Computed values

an intermediate of the gas-phase protolysis RuCl2(CO)3 + N2H4 → Ru(NH2NH)Cl(CO)3 + HCl (singlet, whose only reacting bonds are the old H-N and the new Ru-N) was studied in PBE0-D3(BJ)//ωB97X-D3(BJ) (remark: not checked against measurements), where its enthalpy relative to the separated reactants at 298 K equals -109.6 kJ/mol.

an intermediate in the gas-phase ligand-exchange reaction MoHCl4 + BH3 → MoH2Cl3 + BH2Cl (doublet, with both the old and the new bonds, off the path) was studied in ωB97M-V//ωB97X-D3(BJ) (ωB97X-V for some structures) (remark: not checked against measurements), where its enthalpy relative to the separated reactants at 298 K equals -86.4 kJ/mol.

Within ωB97M-V//ωB97X-D3(BJ), the product-side complex on the gas-phase ligand-exchange pathway from WF6 + Ga(CH3)3 to W(CH3)F5 + Ga(CH3)2F (spin singlet) (remark: not checked against measurements) is found to have an enthalpy relative to the separated reactants at 298 K of -74.6 kJ/mol.

the product complex of the gas-phase ligand exchange Pt(CH3)2F4 + Al(CH3)3 → Pt(CH3)3F3 + Al(CH3)2F (singlet) was studied in ωB97M-V//ωB97X-D3(BJ) (remark: not checked against measurements), where its enthalpy relative to the separated reactants at 298 K equals -398.4 kJ/mol.

the reactant complex of the gas-phase abstraction Ru(MeCp)2 + CH3 → Ru(cyclo[C(CH2)CHCHCHCH])(MeCp) + CH4 (doublet state) was studied in PW6B95-D3(BJ)//ωB97X-D3(BJ) (remark: not checked against measurements), where its enthalpy relative to the separated reactants at 298 K equals -0.8 kJ/mol.

Within r2SCAN-D4//ωB97X-D3(BJ), the reactant complex (RC) for the abstraction Hf(CH3O)4(g) + OH(g) → Hf(CH3O)3(HCHO)(g) + H2O(g) (doublet state) (remark: not checked against measurements) is found to have an enthalpy relative to the separated reactants at 298 K of -107.8 kJ/mol.

the product-side complex on the gas-phase ligand-exchange pathway from TiHBr3 + AlH3 to TiH2Br2 + AlH2Br (spin singlet) was studied in r2SCAN-D4//ωB97X-D3(BJ) (remark: not checked against measurements), where its enthalpy relative to the separated reactants at 298 K equals -116.6 kJ/mol.

Within ωB97M-V//ωB97X-D3(BJ), an intermediate of the gas-phase ligand exchange WO2Cl2 + Al(N(CH3)2)3 → WO2(N(CH3)2)Cl + Al(N(CH3)2)2Cl (singlet spin state, old bonds retained alongside the new) (remark: not checked against measurements) is found to have an enthalpy relative to the separated reactants at 298 K of -145.0 kJ/mol.

the pre-reaction complex of the gas-phase ligand exchange Co(CH2CHCH2)(CO)3 + AlH(CH3)2 → CoH(CO)3 + Al(CH2CHCH2)(CH3)2 (spin singlet) was studied in PW6B95-D3(BJ)//ωB97X-D3(BJ) (remark: not checked against measurements), where its enthalpy relative to the separated reactants at 298 K equals -38.1 kJ/mol.

Within PBE0-D3(BJ)//ωB97X-D3(BJ), a reaction intermediate along the gas-phase insertion pathway from RuCl2(CO)3 and SiCl2 to Ru(SiCl3)Cl(CO)3 (singlet spin state, old bonds retained alongside the new) (remark: not checked against measurements) is found to have an enthalpy relative to the separated reactants at 298 K of -241.1 kJ/mol.

the complex of Ta(CH3O)5 with atomic fluorine that precedes the gas-phase abstraction yielding Ta(CH3O)4(HCHO) and HF (doublet state) was studied in ωB97M-V//ωB97X-D3(BJ) (remark: not checked against measurements), where its enthalpy relative to the separated reactants at 298 K equals -231.5 kJ/mol.

Within PW6B95-D3(BJ)//ωB97X-D3(BJ), an intermediate of the gas-phase protolysis Ru(CH3)Cp(CO)2 + CH3OH → Ru(CH3O)Cp(CO)2 + CH4 (singlet, in which the incoming O or N is bound to a CO's carbon) (remark: not checked against measurements) is found to have an enthalpy relative to the separated reactants at 298 K of 43.9 kJ/mol.

Within r2SCAN-D4//ωB97X-D3(BJ), the product-side complex on the gas-phase ligand-exchange pathway from W(CH3)3Br2 + Al(CH3)3 to W(CH3)4Br + Al(CH3)2Br (doublet state) (remark: not checked against measurements; strong spin-orbit coupling is left out) is found to have an enthalpy relative to the separated reactants at 298 K of -71.7 kJ/mol.

Within PBE0-D3(BJ)//ωB97X-D3(BJ), the product complex of the gas-phase protolysis Pt(MeCp)(CH3)3 + HBr → Pt(CH3)3Br + MeCpH (singlet; MeCpH: 1-methylcyclopentadiene) (remark: not checked against measurements) is found to have an enthalpy relative to the separated reactants at 298 K of -51.6 kJ/mol.

Within PW6B95-D3(BJ)//ωB97X-D3(BJ), the reactant complex of the gas-phase ligand exchange Rh(EtCp)(CO)2 + Al(CH3)3 → Rh(CH3)(CO)2 + Al(EtCp)(CH3)2 (singlet) (remark: not checked against measurements) is found to have an enthalpy relative to the separated reactants at 298 K of -58.3 kJ/mol.

the product adduct Ta(N(CH3)2)Br4···Al(N(CH3)2)2Br of the gas-phase ligand exchange between TaBr5 and Al(N(CH3)2)3 (spin singlet) was studied in r2SCAN-D4//ωB97X-D3(BJ) (remark: not checked against measurements), where its enthalpy relative to the separated reactants at 298 K equals -192.4 kJ/mol.